First-principles data

With r2SCAN, we obtain for a (010)-oriented Cd₂HgSeTe₂ surface (Cmc2₁) (7.8 Å film) an ionization energy of 5.6 eV.

Calculations on a (100)-oriented K₂PdS₂ surface (Immm) (10.8 Å film) with r2SCAN yield an ionization energy of 2.9 eV.